Simulation summary

Task: estimate the DFT-r2SCAN result for Ca2Zn3Sn in Fmmm.
Answer: reflectance (450 nm) 48 %, reflectance (550 nm) 61 %, reflectance (633 nm) 65 % and reflectance (650 nm) 65 %

Q: What does DFT-r2SCAN give for Cu6AuZn12 in R-3?
A: The reflectance (450 nm) is 70 %, the reflectance (550 nm) is 71 %, the reflectance (633 nm) is 72 % and the reflectance (650 nm) is 72 %.

Q: What does DFT-r2SCAN give for Sr3Ru2Sn7 in Cmmm?
A: The reflectance (450 nm) is 47 %, the reflectance (550 nm) is 46 %, the reflectance (633 nm) is 48 % and the reflectance (650 nm) is 49 %.

Q: What does DFT-r2SCAN give for SrAu6Al in R-3m?
A: The reflectance (450 nm) is 61 %, the reflectance (550 nm) is 66 %, the reflectance (633 nm) is 67 % and the reflectance (650 nm) is 67 %.

Task: estimate the DFT-r2SCAN result for LaAg2Zn10 in Fmmm.
Answer: reflectance (450 nm) 68 %, reflectance (550 nm) 73 %, reflectance (633 nm) 69 % and reflectance (650 nm) 69 %

Q: What does DFT-r2SCAN give for α-WB in I41/amd?
A: The reflectance (450 nm) is 62 %, the reflectance (550 nm) is 63 %, the reflectance (633 nm) is 61 % and the reflectance (650 nm) is 61 %.

Task: estimate the DFT-r2SCAN result for ZrCu4Si2 in P42/mnm.
Answer: reflectance (450 nm) 45 %, reflectance (550 nm) 47 %, reflectance (633 nm) 50 % and reflectance (650 nm) 51 %

Q: What does DFT-r2SCAN give for SrRh12B6 in R-3m?
A: The reflectance (450 nm) is 55 %, the reflectance (550 nm) is 56 %, the reflectance (633 nm) is 60 % and the reflectance (650 nm) is 61 %.